DFT results

Calculations on the (111) surface of Sc2PtSi (Amm2) with r²SCAN yield a surface energy σ of 1.3 J/m^2.
Calculations on a (40-1)-oriented surface of Lu12Sb3AsO28 (No. 12) with r²SCAN yield a surface energy σ of 1.2 J/m^2.
Calculations on the (100) surface of GaAl4As5 (Imm2) with r²SCAN yield a surface energy σ of 0.8 J/m^2.
With r2SCAN+rVV10, we obtain for a (103)-oriented surface of Bi2O2Te (No. 139) a surface energy σ of 0.6 J/m^2.
Calculations on a (010)-oriented surface of P4O3S6 (No. 11) with r2SCAN+rVV10 yield a surface energy σ of 0.1 J/m^2.
With r²SCAN, we obtain for the (214) surface of Sc4AgCd3 (P4/mmm) (remark: perhaps lowered by a distortion) a surface energy σ of 1.3 J/m^2.
Calculations on the (310) surface of quadruple perovskite YCu3Fe4O12 (Im-3) with r²SCAN yield a surface energy σ of 1.4 J/m^2.
Calculations on a (201)-oriented surface of HfRhSi (No. 62) with r²SCAN yield a surface energy σ of 2.4 J/m^2.
With r²SCAN, we obtain for a (001)-oriented surface of La17Sc6SbO36 (No. 1) a surface energy σ of 0.9 J/m^2.
Calculations on a (331)-oriented surface of Au3Pb2 (No. 43) with r2SCAN+rVV10 yield a surface energy σ of 0.8 J/m^2.
With r²SCAN, we obtain for a (201)-oriented surface of Th5Pd2 (No. 15) a surface energy σ of 1.2 J/m^2.
Calculations on a (0001)-oriented surface of hexagonal Ti5Si3 (another cut of the same face) with r²SCAN yield a surface energy σ of 2.2 J/m^2.